Computed values

Fe14AlPb (Cmmm); GGA-PBEsol; theoretical band-gap energy: 0.00 eV
Hg2SnSTeSe (Cmcm); HSE; theoretical band-gap energy: 0.00 eV
cadmium oxide (CdO) (Pm$\bar{3}$m), under 3 GPa; M06-SX; theoretical band-gap energy: 0.00 eV; vs experimental value: CdO (phase not stated) at ambient pressure: band gap 0.84 eV (low-temperature data where available)
Ag$_3$Au$_8$ (C2/m), ε$_{biax}$ = +3% in the (001) plane, all other strains zero; r2SCAN+SOC; theoretical band-gap energy: 0.00 eV
Sn$_4$Ni$_5$Cu$_3$Zr$_4$ (P$\bar{4}$3m); HSE; theoretical band-gap energy: 0.00 eV
Mo4AuGeC2 (P-6m2), -2.4% uniaxial strain along [11-20]; HSE; theoretical band-gap energy: 0.00 eV
Al$_4$B$_2$N$_2$As$_3$P (P1), under 15 GPa; HSE; theoretical band-gap energy: 0.54 eV
TeAsBr (C2/m), on the lattice of TeAsI; GW (G0W0 from PBE); theoretical band-gap energy: 1.09 eV
B2 RhMn, 120° spiral magnetic order; HSE; theoretical band-gap energy: 0.00 eV
Pb$_3$SnSc$_8$N$_2$ (Amm2); HSE; theoretical band-gap energy: 0.00 eV
spinel zinc gallate (Fd$\bar{3}$m), +1% (001) biaxial strain; rSCAN; theoretical band-gap energy: 3.10 eV
ordered LaTa$_{0.5}$Nb$_{0.5}$O$_4$ (C2); DFT-LDA; theoretical band-gap energy: 3.66 eV
CH$_4$N$_2$O (P2$_1$2$_1$2), under 0.5 GPa; HSE06+D3(BJ); theoretical band-gap energy: 7.03 eV
Cd$_3$SbCl$_3$ (Pm$\bar{3}$m), keeping the Cd$_3$SbBr$_3$ lattice; HSE (remark: doubtful); theoretical band-gap energy: 0.23 eV
ZnPo (P63mc); B3PW91; theoretical band-gap energy: 0.72 eV
Mo$_3$Nb$_2$Ta (P2/m), -1.5% (001) biaxial strain; rMS-RPBEl; theoretical band-gap energy: 0.00 eV